Simulation summary

Task: estimate the a hydrogen-like model (on r2SCAN+rVV10's band mass) result for a Zr_{Al} center in ordered In0.5Al0.5N (Cm) (remark: a hydrogen-like estimate).
Answer: depth of the Zr donor level below the CBM 0.03 eV and ionisation energy of the defect's deepest level with respect to the closer band edge 0.03 eV

Q: What does a hydrogen-like model (on r2SCAN+rVV10's band mass) give for Zr on Al's site in CdAl2SnN4 (Pc) (remark: a hydrogen-like estimate)?
A: The depth of the Zr donor level below the CBM is 0.03 eV and the ionisation energy of the defect's deepest level with respect to the closer band edge is 0.03 eV.